interstitial H near the SiO<sub>2</sub>/Si<sub>0.5</sub>Ge<sub>0.5</sub>(001) interface, with the Si<sub>0.5</sub>Ge<sub>0.5</sub> strained to Si, in Si<sub>0.5</sub>Ge<sub>0.5</sub>, 2.1 Å from interface 1, bonds to 2 Si in charge state +1, to 1 Si in charge state -1; r²SCAN (remark: one site in one model; a metastable level in HSE06; includes a wider rearrangement of the stack; the same calculation in HSE06 missed its lab check); transition level above valence band of Si0.5Ge0.5 (+1/0) 0.24 eV